When the reaction O-H* + (O)2Zr(NMe2)2* → (O)3Zr(NMe2)* + HNMe2 (later ligand exchange; following O-H* + Zr(NMe2)4 → O-Zr(NMe2)3* + HNMe2 and then O-H* + O-Zr(NMe2)3* → (O)2Zr(NMe2)2* + HNMe2; the grafted Zr is bonded to two O of the surface) on amorphous SiO2 with 4.1 OH/nm² (1.45 nm² cell) is calculated with rev-vdW-DF2//r2SCAN+rVV10 (remark: r2SCAN+rVV10 missed its lab check on barriers; may be largely strain; no saddle was found; one patch of a glass that a learned potential made), the E_a,overall incl. desorption (largest energy increase from any state to a later one) is 0.96 eV.
When the reaction [C4H9S]* + Hf(NMe2)4 → NMe2* + [C4H9S]Hf(NMe2)3 (Hf(NMe2)4 = tetrakis(dimethylamido)hafnium) at a full inhibitor layer of butanethiol (bound by BuSH + OH* → C4H9S* + H2O; 5.2 per nm²), less one molecule per cell, on amorphous InGaZnO4 with 6.9 OH/nm² (1.16 nm² cell) is calculated with rev-vdW-DF2//r2SCAN+rVV10 (remark: not checked against measurements; from a constrained structure, not a true saddle; one patch of a glass that a learned potential made; the slab has a lower form), the transition-state energy relative to the separated reactants is 1.20 eV and the activation energy from the adsorbed state is 1.68 eV.